First-principles data

| compound | space group | case | method | remark | result |
|---|---|---|---|---|---|
| LaOsSbO₆ | No. 149 | - | PBE0 | - | highest spin moment of any atom 1.659 Bohr magnetons |
| Sb₂S₂Se | No. 160 | - | rev-vdW-DF2 | - | hole effective mass (harmonic mean over directions) 0.882 m0; shear modulus (VRH average) 24.11 GPa; Young's modulus (Voigt–Reuss–Hill average) 59.73 GPa; elastic tensor component C11 95.71 GPa; elastic tensor component C12 26.89 GPa |
| C₂₈H₁₄Cl₂N₄ | No. 2 | +2.25% biaxial strain in the (001) plane | r2SCAN+D3(BJ) | without LO-TO splitting | ω_max(Γ) 3202 1/cm |
| Hf₂TaRu | No. 123 | - | rSCAN | - | formation enthalpy -0.37 eV/atom |
| ordered Mg₀.₂₅Cd₀.₇₅S₀.₅Te₀.₂₅Se₀.₂₅ | No. 6 | - | LDA | - | theoretical smallest valence-to-conduction band gap at the same k-point 0.589 eV |
| U₂Cu₄Bi₅ | No. 139 | - | PET-OMat-S (machine-learned potential) | not the ground state | shear modulus (VRH average) 22.37 GPa; Young's modulus (Voigt–Reuss–Hill average) 60.02 GPa; elastic tensor component C11 96.04 GPa; elastic tensor component C12 50.21 GPa; elastic tensor component C13 47.56 GPa; elastic tensor component C33 87.19 GPa |
| KCoBr3 | P63/mmc | spins alternating (0001) planes | r2SCAN | - | net spin moment 0.00 μB per atom |
| CaSnTeO6 | P312 | +1% uniaxial strain along [1-100] | PBEsol | - | volume 13.5 A^3/atom |
| Ba₂YZrO₆ | No. 12 | at 10 GPa | r2SCAN | - | longest Zr bond length in the first coordination shell 2.065 Å; volumetric strain -6.850 % |
| FeIn₂SnO₆ | No. 148 | spins alternating (0001) planes | r2SCAN | doubtful: the cell isn't fully relaxed | net spin moment 0.00 μB per atom |
| Lu₂Pd₃ZnSi₄ | No. 115 | - | PBEsol | without LO-TO splitting | ω_max(Γ) 394 1/cm |
| GaBP2 | P-4m2 | - | PBEsol+D3(BJ) | - | bulk modulus 124 GPa |
| Cd2Al2Se3Te2 | P-3m1 | -1.5% biaxial strain in the (0001) plane | r2SCAN+D3(BJ) | - | theoretical smallest valence-to-conduction band gap at the same k-point 1.403 eV |
| Nb6AlPb | Pm-3 | - | PET-OMAD-S (machine-learned potential) | - | longitudinal wave velocity of the polycrystalline aggregate 4.731 km s⁻¹; speed of sound (shear waves, polycrystal) 2.215 km s⁻¹; θD from elastic constants 283.8 K |
| YSc₂P₃ | No. 139 | - | HSE06 | - | theoretical bandgap 0.00 eV |
| C3H20N4S10 | Fmm2 | - | DD-r2SCANH | - | theoretical smallest valence-to-conduction band gap at the same k-point 3.632 eV |
| TiAl₅TaFe₂ | No. 8 | - | PET-OMat-S (machine-learned potential) | - | shear modulus (VRH average) 47.58 GPa; Young's modulus (Voigt–Reuss–Hill average) 124.9 GPa; polycrystalline Poisson's ratio ν (Hill average) 0.312; longitudinal wave velocity of the polycrystalline aggregate 5.424 km s⁻¹; speed of sound (shear waves, polycrystal) 2.833 km s⁻¹; θD from elastic constants 384.4 K |
| CsBi₂ | No. 227 | - | MACE-MPA-0 (machine-learned potential) | - | formation enthalpy -0.29 eV/atom |
| Ta2MoSi2 | P4/mbm | - | PET-OMat-S (machine-learned potential) | - | bulk modulus 208 GPa |
| Cu₂HgSiS₂Se₂ | No. 42 | - | PBEsol | - | formation enthalpy -0.35 eV/atom |
| FeAg₃F₇ | No. 65 | - | OFR2 | - | density of states within about 0.4 eV of the Fermi energy 0.460 states/eV per atom; spin polarisation near the Fermi level 42.65 %; highest spin moment of any atom 4.085 Bohr magnetons |
| PdCu₂Al₃ | No. 123 | - | MACE-MPA-0 (machine-learned potential) | - | elastic tensor component C44 74.82 GPa; polycrystalline Poisson's ratio ν (Hill average) 0.385 |
| BaMn₂NP | No. 63 | - | HSE06 | not the ground state | theoretical bandgap 0.00 eV |
| UFe₄Si₄ | No. 87 | +2.4% biaxial strain in the (001) plane | PET-OMat-S (machine-learned potential) | not the ground state | energy difference ΔE with respect to the unstrained lattice 15.66 meV/atom; mean in-plane stress (negative in compression) 7.100 GPa |
| Cu₈Ti₃ | No. 12 | - | LDA | - | net spin moment 0.00 μB per atom |
| NiPtCo₆ | No. 129 | - | EAM (force field) | - | elastic tensor component C44 96.41 GPa; polycrystalline Poisson's ratio ν (Hill average) 0.354; longitudinal wave velocity of the polycrystalline aggregate 4.883 km s⁻¹; speed of sound (shear waves, polycrystal) 2.320 km s⁻¹; θD from elastic constants 344.5 K |
| Pb2ScBiO6 | R-3 | +0.75% uniaxial strain along [0001] | HSE06 | - | average strain perpendicular to the loading direction -0.142 % |
| YAuZn2Ge | I4mm | - | HSE06 | - | volume 19.0 A^3/atom |
| Rb₂AuBr₇ | No. 139 | - | PET-MAD-S 1.6 (machine-learned potential) | - | formation enthalpy -1.06 eV/atom |
| ordered Ba₀.₅Sr₀.₅ZrAs₂O₈ | No. 12 | +2.4% shear strain between [010] and [001] | PBEsol | doubtful: the differences between the cells may be largely numerical noise or rounding | electron effective mass 0.89 m0 |
| Ca₂Ni₆SnC | No. 166 | +2.4% biaxial strain in the (0001) plane | r2SCAN | - | volume 15.4 A^3/atom |
| Au2TlInS4 | P2221 | - | LDA | doubtful: it includes the strain energy of another functional's geometry | formation enthalpy -0.22 eV/atom |